HSE06 on r2SCAN geometries predicts that an O atom (bonded to 3 In and 1 Zn; 3.17 Å from the defect) at interstitial H (charge +1; as a hydroxyl; nearest metals Zn at 2.5 Å, Ga at 2.6 Å, Zn at 2.6 Å, In at 2.6 Å and In at 2.8 Å) in amorphous InGaZnO4 of low density (4.75 g/cm³) (remark: such values missed their lab check; a learned potential made the glass) has a quadrupole coupling C_Q of ¹⁷O of -1.00 MHz.